First-principles data

1. PdAuAl2 (Fm-3m): r2SCAN meta-GGA ρ 9.882 g cm⁻³, average nearest-neighbor distance 2.692 Å, lattice constant a 6.216 Å, minimum nearest-neighbour distance for Au 2.692 Å
2. MoSn3S6Se2 (Pm): rev-vdW-DF2 ρ 4.831 g cm⁻³, average nearest-neighbor distance 2.524 Å, lattice constant a 6.537 Å, lattice constant b 3.626 Å, unit-cell parameter c 11.63 Å, lattice parameter β (conventional cell) 90.70 °
3. HfTaNbWSi2 (Amm2): r2SCAN meta-GGA ρ 11.84 g cm⁻³, average nearest-neighbor distance 2.604 Å, lattice constant a 5.077 Å, lattice constant b 8.752 Å, unit-cell parameter c 8.744 Å
4. palladium sulfide (P63/mmc): DFT (PBEsol) ρ 7.314 g cm⁻³, average nearest-neighbor distance 2.506 Å, lattice constant a 3.584 Å, unit-cell parameter c 5.652 Å, mean S-site bond distance (CN = 6) 2.506 Å [measured: PdS (tetragonal, P42/m): density 6.6 g/cm³ (298.15 K)]
5. HfPdAgAl (P42/mmc): r2SCAN meta-GGA ρ 10.30 g cm⁻³, average nearest-neighbor distance 2.802 Å
6. CoVRhSe4 (Cm): r2SCAN meta-GGA ρ 6.904 g cm⁻³, average nearest-neighbor distance 2.450 Å, lattice constant a 12.97 Å, lattice constant b 3.652 Å, unit-cell parameter c 6.072 Å, lattice parameter β (conventional cell) 117.9 °
7. Al3NAs2 (Imm2): r2SCAN meta-GGA ρ 3.814 g cm⁻³, average nearest-neighbor distance 2.097 Å, lattice constant a 3.692 Å, lattice constant b 11.22 Å, unit-cell parameter c 5.146 Å, mean first-shell distance ⟨R⟩ for the Al site 1.988 Å
8. Pb3Mg2S4Se (R3m): DFT (PBEsol) ρ 6.365 g cm⁻³, average nearest-neighbor distance 2.796 Å, lattice constant a 3.984 Å, unit-cell parameter c 49.95 Å, mean Mg-site bond distance (CN = 6) 2.706 Å